Formula, Symmetry, System, Functional, Remark, Result
interstitial hydrogen in amorphous indium gallium zinc oxide (In:Ga:Zn = 1:2:1), -, sample average, DD-PBE0 + transition-state theory with r2SCAN prefactors, "a learned potential made the glass; the activation energy is too high, to judge by measurements", "activation energy of the defect diffusion coefficient, charge +1, 100–400 °C 1.31 eV"
(110) AlMo3 surface, "Pm-3n, no. 223", outer planes as cut: Al2/Mo2/Mo2/Mo2 at depths of 0.0/0.9/1.8/2.6 Å, optB88-vdW//rev-vdW-DF2, not checked against measurements, vacuum work function 4.38 eV
TiAl3, "I4/mmm, no. 139", "freestanding 1.14-nm-thick (112)-oriented thin film, D022 structure, 5 atomic layers, 300 K, current along [11-1]", PBEsol on rescaled r2SCAN geometries, not checked against measurements; functionals differ widely on its moments, ballistic conductance per unit width at E − EF = -0.2 eV 7.16 G₀/nm; ballistic conductance per unit width at E − EF = -0.1 eV 6.39 G₀/nm; ballistic conductance per unit width at E − EF = +0.1 eV 7.39 G₀/nm; ballistic conductance per unit width at E − EF = +0.2 eV 5.89 G₀/nm
polar orthorhombic (Pca21) Hf0.5Zr0.5O2 with uncompensated vacancies on 1.56% of the O sites, -, "(001) film at +2% biaxial strain, one quasi-random Hf16Zr16O63 cell", r2SCAN+rVV10, -, mean Born dynamical charge of Hf 5.28 e; mean Born dynamical charge of Zr 5.20 e; mean Born dynamical charge of O -2.66 e